Simulation summary

When tetragonal intermetallic FePtCu2 (I-4m2) is calculated with MACE-MPA-0 (machine-learned potential) (remark: without LO-TO splitting), the highest optical phonon frequency at Γ is 217 1/cm.